Calculated properties

According to r2SCAN+rVV10, W(N$_{3}$)$_{6}$ (tungsten hexaazide) in P$\bar{3}$ has a density of 2.68 g/cm³, an energy above competing phases of 672 meV/atom and a cohesive energy of 4.44 eV/atom.

At the HSE06 level, Zn$_{2}$Cu$_{3}$RhCa$_{6}$As$_{6}$ in P$\bar{6}$2m shows a formation energy of -0.9 eV per atom.

At the RPBE level, Ga$_{3}$Ni$_{2}$ in P$\bar{3}$m1 (remark: −0.31 eV on another face) shows an adsorption energy of H less that of OH by RPBE of -0.08 eV.

According to r2SCAN, ordered MgSe$_{0.5}$S$_{0.5}$ in P6$_{3}$/mmc has a magnetic moment of 0.0 μB per atom.

According to r2SCAN+rVV10, Ga$_{2}$Fe$_{2}$S$_{5}$ in P$\bar{3}$m1 has a magnetic moment of 0.0 μB per atom.

At the r2SCAN level, the Ir$_{2}$YbGe$_{2}$ (103) surface in P4/nmm shows a surface energy of 1.4 J/m².

At the r2SCAN+rVV10 level, the Ac$_{3}$CsSb$_{2}$Te$_{2}$ (0001) surface in R$\bar{3}$m shows a surface energy of 0.4 J/m².

At the HSE06 level, Ti$_{3}$Zn$_{4}$O$_{10}$ in C2/c shows a formation energy of -2.4 eV per atom.

According to HSE06, W$_{3}$Mg$_{3}$La$_{4}$O$_{18}$ in C2/m has a volume of 13 Å³ per atom.

At the r2SCAN level, the AuNi$_{3}$N (010) surface in Cmcm (no spin) shows a work function of 4.6 eV.

According to derived from a search for surface states (r2SCAN), ordered In$_{0.6}$Al$_{0.4}$P in Imm2 (remark: may differ on a face or cut of like energy) has a share of the crystal's semilocal gap that the face keeps of 85 %.

At the r2SCAN level, C15b SnCu$_{4}$Mg shows a calculated band gap of 0.0 eV.

According to r2SCAN, the W$_{2}$Ge (001) surface in P4/nmm (remark: on (001), next to Ge) has a barrier to splitting gaseous H2 in r2SCAN of 0.71 eV, a transition-state energy for splitting H2 in r2SCAN of 0.71 eV and an energy of H2's fragments side by side in r2SCAN of -0.19 eV.

According to r2SCAN, TiFeSb in P63mc has a shear modulus of 55 GPa and a Young's modulus of 141 GPa.

According to r2SCAN, Zr6RuSb2 in P-6 has a formation energy of -0.6 eV per atom.

At the r2SCAN+rVV10 level, TcW$_{18}$S$_{35}$ in P3m1 shows a bulk modulus of 63 GPa.